Simulation summary

Ge18SnC5 (No. 157); SevenNet-l3i5 (machine-learned potential) (remark: doubtful: it relaxed to a cell whose proportions differ from the given one's by over 8%); mean atomic volume: 18.5 Å^3/atom